DFT results

Formula	Symmetry	Case	Theory	Remark	Surface energy per unit area [J/m^2]
V3Mo3Si2	R32, no. 155	(10-10) surface, 9.7 Å film	HSE06	doubtful: it includes the strain energy of another functional's geometry	3.11
Ir3Si2	P-3m1, no. 164	(11-20) surface, 7.9 Å film	r2SCAN+SOC	-	2.34
Zr5Ru4Ni	P4/mmm, no. 123	(1 0 1) surface, 9.5 Å film	r2SCAN	-	2.48
RhCu5	C2/m, no. 12	(0 1 0) surface, 3.6 Å film	r2SCAN	-	1.88
ordered Ga0.6Al0.4As0.8Sb0.2	Cm, no. 8	(0 1 0) surface, 4.1 Å film	HSE06	-	0.53
MgMn2F6	R-3, no. 148	(0001) surface, 15.2 Å film	r2SCAN+rVV10	doubtful: the cell's symmetry or starting geometry may have kept it from a lower structure	0.45
CdSn2As2	R-3m, no. 166	(11-20) surface, 4.0 Å film	r2SCAN	-	0.48
LiCaGaF6	P312	(11-20) surface, 10.2 Å film	PBEsol	-	0.66
LaHS2	P2_1/m, no. 11	(1 0 0) surface, 15.6 Å film	BLYP	doubtful: it includes the strain energy of another functional's geometry	0.29
CeNiZn	P-62m	(10-10) surface, 11.9 Å film	MACE-MPA-0 (machine-learned potential)	-	1.26
Ti3Al	I4/mmm, no. 139	(1 0 0) surface, 7.9 Å film	EAM (force field)	-	1.31
RuPtNiAl3	P4mm, no. 99	(1 1 0) surface, 8.6 Å film	r2SCAN+rVV10	doubtful: it includes the strain energy of another functional's geometry	1.98